First-principles data

r2SCAN on r2SCAN+rVV10 geometries run on α-cristobalite SiO₂(101) surface with 4.9 single silanol groups per nm², Cu atom (in CHCuO2; bonded to 2 O and C, and to 2 O of the surface) of the adsorbed product of the step O-Cu(hfac)* + HCOOH → O-Cu(O2CH)* + Hhfac (earlier: Cu(hfac)2 binds at O-H and loses hfac as Hhfac), coverage 0.61 per nm² (remark: the product may have lower forms; less sure, as electrons probably drifted into a level that the hole pulls down) finished: Bader charge of Cu (with the core hole, counting its charge) = 1.44 e, local spin moment of Cu (with the core hole) = 0.04 μB, adsorbate's gain of Bader electrons with the core hole (which overstates the charge transfer) = 0.42
r²SCAN run on Cu2O (Pn-3m), Zn on Cu's site next to a vacancy of O, charge -1 finished: Bader charge of Cu (one atom 1.9 Å from the defect's centre) = 0.21 e, Bader charge of Cu (one atom 2.0 Å from the defect's centre) = 0.19 e, Bader charge of Cu (one atom 2.2 Å from the defect's centre) = 0.17 e, Bader charge of O (one atom 2.7 Å from the defect's centre) = -1.13 e, Bader charge of Cu (mean over 3 atoms 3.1 Å from the defect's centre) = 0.53 e, Bader charge of Cu (one atom 3.2 Å from the defect's centre) = 0.55 e